{"compound": "Mg2ZnN2", "space_group": "I4/mmm, #139", "system": "+2% uniaxial strain along [100], other dimensions held", "method": "PET-OMAD-S (machine-learned potential)", "total energy per atom referenced to zero strain [meV/atom]": 3.440, "axial stress under uniaxial loading (tensile positive) [GPa]": 4.508}